Computed values

DFT-r2SCAN run on pyrochlore lanthanum hafnate finished: calculated minimum direct energy gap = 4.832 eV